Simulation summary

| formula | symmetry | functional | remark | electron effective mass [m_e] |
|---|---|---|---|---|
| Pb6SeS2Te3 | Cm | GGA-PBEsol | doubtful | 0.13 |
| Zr2GeSi3N8 | C2/m | GGA-PBE | - | 0.37 |